First-principles data

formula  case  functional  remark  result
β-Ga2O3 (C2/m) with 4.17% Hf occupancy of the Ga sublattice (N_Hf = 1.6×10²¹ cm⁻³)  periodic array of neutral dopants, site beside 6 O, at the undoped r2SCAN lattice, site symmetry m, no spin-orbit coupling  TASK on r2SCAN geometries  not checked against measurements  carrier group velocity at the Fermi surface divided by that of the pristine host band, corrected for the array's zone folding 0.99; fraction of spectral weight remaining in the unfolded band at the Fermi surface (FS) 97 %; site-projected band weight on Hf (Fermi surface) 0.8 %; pre-doping band weight on the replaced atom at EF 2.1 %
phosphorus-doped SiGe (F-43m) with a dopant concentration of 2.2×10²⁰ atoms/cm³ (0.926% of the silicon replaced)  ordered alloy, periodic array of neutral dopants, at the undoped r2SCAN lattice, no spin-orbit coupling  TASK on r2SCAN geometries  not checked against measurements  carrier group velocity at the Fermi surface divided by that of the pristine host band, corrected for the array's zone folding 0.95; fraction of spectral weight remaining in the unfolded band at the Fermi surface (FS) 86 %; site-projected band weight on P (Fermi surface) 3.3 %; pre-doping band weight on the replaced atom at EF 0.4 %
Zn-doped GaN (P63mc, 2.78% of Ga sites substituted, 1.2×10²¹ cm⁻³)  periodic array of neutral dopants, at the undoped r2SCAN lattice, no spin-orbit coupling  HSE06 on r2SCAN geometries  not checked against measurements; its carriers are neither clearly free nor bound  band velocity relative to the undoped band's (corrected for the array's band folding, valence band, at the level that one hole per dopant would reach) 1.03; percentage of spectral weight left in the unfolded valence band at the level reached if each dopant contributed one hole 74 %; share of the band on Zn (valence band, at the level that one hole per dopant would reach) 4.9 %; share of the band on the replaced atom before doping (valence band, at the level that one hole per dopant would reach) 0.6 %
InGaZnO4 (R3m) with Zr on 6.25% of the Zn sites (7.7×10²⁰ cm⁻³)  crystal with Ga and Zn in separate layers, periodic array of neutral dopants, at the undoped r2SCAN lattice, no spin-orbit coupling  r²SCAN  not checked against measurements  carrier group velocity at the Fermi surface divided by that of the pristine host band, corrected for the array's zone folding 0.99; fraction of spectral weight remaining in the unfolded band at the Fermi surface (FS) 98 %; site-projected band weight on Zr (Fermi surface) 0.4 %; pre-doping band weight on the replaced atom at EF 0.5 %
Nb-substituted 2H-MoS2 (P63/mmc, 4.17% of Mo replaced, N_Nb = 7.7×10²⁰ cm⁻³)  bulk layered crystal, periodic array of neutral dopants, at the undoped r2SCAN+rVV10 lattice, no spin-orbit coupling  HSE06 on r2SCAN+rVV10 geometries  not checked against measurements  carrier group velocity at the Fermi surface divided by that of the pristine host band, corrected for the array's zone folding 1.01; fraction of spectral weight remaining in the unfolded band at the Fermi surface (FS) 88 %; site-projected band weight on Nb (Fermi surface) 5.7 %; pre-doping band weight on the replaced atom at EF 2.9 %
4H-SiC (P63mc) with As on 2.08% of the C sites (1.0×10²¹ cm⁻³)  periodic array of neutral dopants, site beside 4 Si (hexagonal), at the undoped r2SCAN lattice, site symmetry 3m, no spin-orbit coupling  HSE06 on r2SCAN geometries  not checked against measurements; another form is close in energy, and other methods may prefer it  carrier group velocity at the Fermi surface divided by that of the pristine host band, corrected for the array's zone folding 0.98; fraction of spectral weight remaining in the unfolded band at the Fermi surface (FS) 96 %; site-projected band weight on As (Fermi surface) 2.3 %; pre-doping band weight on the replaced atom at EF 0.4 %
Ge-doped ZnO (P63mc, 6.25% of Zn sites substituted, 2.6×10²¹ cm⁻³)  periodic array of neutral dopants, at the undoped r2SCAN lattice, no spin-orbit coupling  TASK on r2SCAN geometries  not checked against measurements  v_doped/v_undoped (conduction band velocity, supercell folding corrected, at the filling level for one electron per dopant) 0.85; spectral weight of the unfolded conduction band at the level corresponding to one electron per dopant 63 %; Ge character of the conduction band at the Fermi level corresponding to one electron per dopant 9.0 %; wavefunction weight of the undoped conduction band on the replaced atom, at the nominal Fermi level for one electron per impurity atom 2.7 %
magnesium-doped InAs (F-43m) with a dopant concentration of 6.6×10²⁰ atoms/cm³ (3.7% of the indium replaced)  periodic array of neutral dopants, at the undoped r2SCAN+rVV10 lattice, no spin-orbit coupling  HSE06 on r2SCAN geometries  not checked against measurements  carrier group velocity at the Fermi surface divided by that of the pristine host band, corrected for the array's zone folding 0.98; fraction of spectral weight remaining in the unfolded band at the Fermi surface (FS) 99 %; site-projected band weight on Mg (Fermi surface) 0.4 %; pre-doping band weight on the replaced atom at EF 1.0 %
4H polytype of SiC (P6₃mc) with antimony substituted for 2.08% of its silicon atoms (1.0×10²¹ dopants per cm³)  periodic array of neutral dopants, site beside 4 C (hexagonal), at the undoped r2SCAN lattice, site symmetry 3m, no spin-orbit coupling  TASK on r2SCAN geometries  not checked against measurements; another form is close in energy, and other methods may prefer it  carrier group velocity at the Fermi surface divided by that of the pristine host band, corrected for the array's zone folding 0.99; fraction of spectral weight remaining in the unfolded band at the Fermi surface (FS) 95 %; site-projected band weight on Sb (Fermi surface) 7.5 %; pre-doping band weight on the replaced atom at EF 1.5 %
magnesium-doped GaAs (F-43m) with a dopant concentration of 8.1×10²⁰ atoms/cm³ (3.7% of the gallium replaced)  periodic array of neutral dopants, at the undoped r2SCAN lattice, no spin-orbit coupling  HSE06 on r2SCAN geometries  not checked against measurements  carrier group velocity at the Fermi surface divided by that of the pristine host band, corrected for the array's zone folding 0.96; fraction of spectral weight remaining in the unfolded band at the Fermi surface (FS) 94 %; site-projected band weight on Mg (Fermi surface) 0.8 %; pre-doping band weight on the replaced atom at EF 1.0 %
tellurium-doped InAs (F-43m) with a dopant concentration of 5.6×10²⁰ atoms/cm³ (3.12% of the arsenic replaced)  periodic array of neutral dopants, at the undoped r2SCAN+rVV10 lattice, no spin-orbit coupling  r²SCAN  not checked against measurements  carrier group velocity at the Fermi surface divided by that of the pristine host band, corrected for the array's zone folding 0.99; fraction of spectral weight remaining in the unfolded band at the Fermi surface (FS) 99 %; site-projected band weight on Te (Fermi surface) 1.6 %; pre-doping band weight on the replaced atom at EF 1.1 %
4.5×10²⁰ cm⁻³ P-doped SiC (polytype 3C, F-43m, Si-site dopant fraction 0.926%)  periodic array of neutral dopants, at the undoped r2SCAN lattice, no spin-orbit coupling  LAK on r2SCAN geometries  not checked against measurements  carrier group velocity at the Fermi surface divided by that of the pristine host band, corrected for the array's zone folding 1; fraction of spectral weight remaining in the unfolded band at the Fermi surface (FS) 97 %; site-projected band weight on P (Fermi surface) 2.1 %; pre-doping band weight on the replaced atom at EF 0.7 %
C-doped Si (Fd-3m, 3.9×10²⁰ cm⁻³, 0.781 at.% substitutional C)  periodic array of neutral dopants, at the undoped r2SCAN lattice, no spin-orbit coupling  LAK on r2SCAN geometries  not checked against measurements  v_doped/v_undoped (conduction band velocity, supercell folding corrected, at the filling level for one electron per dopant) 0.96; spectral weight of the unfolded conduction band at the level corresponding to one electron per dopant 92 %; C character of the conduction band at the Fermi level corresponding to one electron per dopant 1.7 %; wavefunction weight of the undoped conduction band on the replaced atom, at the nominal Fermi level for one electron per impurity atom 0.8 %
R3m-structured InGaZnO4 with 7.7×10²⁰ Sn atoms per cubic centimeter in place of 6.25% of its Ga atoms  crystal with Ga and Zn in separate layers, periodic array of neutral dopants, at the undoped r2SCAN lattice, no spin-orbit coupling  r²SCAN  not checked against measurements  carrier group velocity at the Fermi surface divided by that of the pristine host band, corrected for the array's zone folding 1; fraction of spectral weight remaining in the unfolded band at the Fermi surface (FS) 93 %; site-projected band weight on Sn (Fermi surface) 4.6 %; pre-doping band weight on the replaced atom at EF 1.0 %
bulk InAs (F-43m) in which Mg substitutes for 6.25% of the In (N_Mg = 1.1×10²¹ cm⁻³)  periodic array of neutral dopants, at the undoped r2SCAN+rVV10 lattice, no spin-orbit coupling  LAK on r2SCAN geometries  not checked against measurements  carrier group velocity at the Fermi surface divided by that of the pristine host band, corrected for the array's zone folding 0.95; fraction of spectral weight remaining in the unfolded band at the Fermi surface (FS) 97 %; site-projected band weight on Mg (Fermi surface) 0.7 %; pre-doping band weight on the replaced atom at EF 1.7 %
InGaZnO4 (R3m) with Hf on 11.1% of the Zn sites (1.4×10²¹ cm⁻³)  crystal with Ga and Zn in separate layers, periodic array of neutral dopants, at the undoped r2SCAN lattice, no spin-orbit coupling  r²SCAN  not checked against measurements  carrier group velocity at the Fermi surface divided by that of the pristine host band, corrected for the array's zone folding 1.01; fraction of spectral weight remaining in the unfolded band at the Fermi surface (FS) 97 %; site-projected band weight on Hf (Fermi surface) 1.0 %; pre-doping band weight on the replaced atom at EF 1.1 %
β-Ga2O3 (C2/m) with 8.33% B occupancy of the Ga sublattice (N_B = 3.2×10²¹ cm⁻³)  periodic array of neutral dopants, site beside 4 O, at the undoped r2SCAN lattice, no spin-orbit coupling  r²SCAN  not checked against measurements  v_doped/v_undoped (conduction band velocity, supercell folding corrected, at the filling level for one electron per dopant) 0.97; spectral weight of the unfolded conduction band at the level corresponding to one electron per dopant 88 %; B character of the conduction band at the Fermi level corresponding to one electron per dopant 1.0 %; wavefunction weight of the undoped conduction band on the replaced atom, at the nominal Fermi level for one electron per impurity atom 3.6 %
Nb-doped ZnO (P63mc, 6.25% of Zn sites substituted, 2.6×10²¹ cm⁻³)  periodic array of neutral dopants, at the undoped r2SCAN lattice, no spin-orbit coupling  HSE06 on r2SCAN geometries  not checked against measurements  carrier group velocity at the Fermi surface divided by that of the pristine host band, corrected for the array's zone folding 1.01; fraction of spectral weight remaining in the unfolded band at the Fermi surface (FS) 93 %; site-projected band weight on Nb (Fermi surface) 3.3 %; pre-doping band weight on the replaced atom at EF 2.7 %
SnO2 (tetragonal, P42/mnm) with 4.17% Sb occupancy of the Sn site (1.1×10²¹ cm⁻³)  periodic array of neutral dopants, at the undoped r2SCAN lattice, no spin-orbit coupling  LAK on r2SCAN geometries  not checked against measurements  carrier group velocity at the Fermi surface divided by that of the pristine host band, corrected for the array's zone folding 1.01; fraction of spectral weight remaining in the unfolded band at the Fermi surface (FS) 93 %; site-projected band weight on Sb (Fermi surface) 7.8 %; pre-doping band weight on the replaced atom at EF 2.3 %
β polymorph of Ga2O3 (C2/m) with 6.3×10²⁰ hafnium atoms per cm³ in place of 1.67% of its gallium atoms  periodic array of neutral dopants, site beside 6 O, at the undoped r2SCAN lattice, no spin-orbit coupling  r²SCAN  not checked against measurements  carrier group velocity at the Fermi surface divided by that of the pristine host band, corrected for the array's zone folding 0.99; fraction of spectral weight remaining in the unfolded band at the Fermi surface (FS) 99 %; site-projected band weight on Hf (Fermi surface) 0.4 %; pre-doping band weight on the replaced atom at EF 0.9 %
Br-doped ZnO (P63mc, 2.78% of O sites substituted, 1.2×10²¹ cm⁻³)  periodic array of neutral dopants, at the undoped r2SCAN lattice, no spin-orbit coupling  TASK on r2SCAN geometries  not checked against measurements  carrier group velocity at the Fermi surface divided by that of the pristine host band, corrected for the array's zone folding 1; fraction of spectral weight remaining in the unfolded band at the Fermi surface (FS) 96 %; site-projected band weight on Br (Fermi surface) 1.1 %; pre-doping band weight on the replaced atom at EF 1.5 %
β polymorph of Ga2O3 (C2/m) with 9.5×10²⁰ antimony atoms per cm³ in place of 2.5% of its gallium atoms  periodic array of neutral dopants, site beside 6 O, at the undoped r2SCAN lattice, site symmetry m, no spin-orbit coupling  r²SCAN  not checked against measurements  v_doped/v_undoped (conduction band velocity, supercell folding corrected, at the filling level for one electron per dopant) 0.93; spectral weight of the unfolded conduction band at the level corresponding to one electron per dopant 84 %; Sb character of the conduction band at the Fermi level corresponding to one electron per dopant 2.9 %; wavefunction weight of the undoped conduction band on the replaced atom, at the nominal Fermi level for one electron per impurity atom 1.3 %
GaAs (F-43m) with Si on 1.56% of the As sites (3.4×10²⁰ cm⁻³)  periodic array of neutral dopants, at the undoped r2SCAN lattice, no spin-orbit coupling  LAK on r2SCAN geometries  not checked against measurements  carrier group velocity at the Fermi surface divided by that of the pristine host band, corrected for the array's zone folding 0.98; fraction of spectral weight remaining in the unfolded band at the Fermi surface (FS) 92 %; site-projected band weight on Si (Fermi surface) 3.2 %; pre-doping band weight on the replaced atom at EF 1.1 %
2H-MoS2 (P63/mmc) with Nb on 12.5% of the Mo sites (2.3×10²¹ cm⁻³)  bulk layered crystal, periodic array of neutral dopants, at the undoped r2SCAN+rVV10 lattice, no spin-orbit coupling  r2SCAN on r2SCAN+rVV10 geometries  not checked against measurements; the band is ill-defined at some k-points  carrier group velocity at the Fermi surface divided by that of the pristine host band, corrected for the array's zone folding 1.04; fraction of spectral weight remaining in the unfolded band at the Fermi surface (FS) 82 %; site-projected band weight on Nb (Fermi surface) 3.7 %; pre-doping band weight on the replaced atom at EF 7.7 %
β-Ga2O3 (C2/m) with H on 2.78% of the O sites (1.6×10²¹ cm⁻³)  periodic array of neutral dopants, site beside 3 Ga (1 of them tetrahedral), at the undoped r2SCAN lattice, site symmetry m, no spin-orbit coupling  r²SCAN  not checked against measurements; another form is close in energy, and other methods may prefer it  carrier group velocity at the Fermi surface divided by that of the pristine host band, corrected for the array's zone folding 0.78; fraction of spectral weight remaining in the unfolded band at the Fermi surface (FS) 74 %; site-projected band weight on H (Fermi surface) 0.7 %; pre-doping band weight on the replaced atom at EF 1.5 %
ZnO (P63mc) with Mg on 6.25% of the Zn sites (2.6×10²¹ cm⁻³)  periodic array of neutral dopants, at the undoped r2SCAN lattice, no spin-orbit coupling  TASK on r2SCAN geometries  not checked against measurements  v_doped/v_undoped (conduction band velocity, supercell folding corrected, at the filling level for one electron per dopant) 1; spectral weight of the unfolded conduction band at the level corresponding to one electron per dopant 99 %; Mg character of the conduction band at the Fermi level corresponding to one electron per dopant 0.5 %; wavefunction weight of the undoped conduction band on the replaced atom, at the nominal Fermi level for one electron per impurity atom 2.7 %
Ta-substituted 2H-WS2 (P63/mmc, 3.12% of W replaced, N_Ta = 5.7×10²⁰ cm⁻³)  bulk layered crystal, periodic array of neutral dopants, at the undoped r2SCAN+rVV10 lattice, no spin-orbit coupling  HSE06 on r2SCAN+rVV10 geometries  not checked against measurements  carrier group velocity at the Fermi surface divided by that of the pristine host band, corrected for the array's zone folding 1.02; fraction of spectral weight remaining in the unfolded band at the Fermi surface (FS) 83 %; site-projected band weight on Ta (Fermi surface) 5.6 %; pre-doping band weight on the replaced atom at EF 2.1 %
tin-doped SiGe (F-43m) with a dopant concentration of 3.7×10²⁰ atoms/cm³ (1.56% of the silicon replaced)  ordered alloy, periodic array of neutral dopants, at the undoped r2SCAN lattice, no spin-orbit coupling  HSE06 on r2SCAN geometries  not checked against measurements  v_doped/v_undoped (conduction band velocity, supercell folding corrected, at the filling level for one electron per dopant) 1; spectral weight of the unfolded conduction band at the level corresponding to one electron per dopant 99 %; Sn character of the conduction band at the Fermi level corresponding to one electron per dopant 0.9 %; wavefunction weight of the undoped conduction band on the replaced atom, at the nominal Fermi level for one electron per impurity atom 0.7 %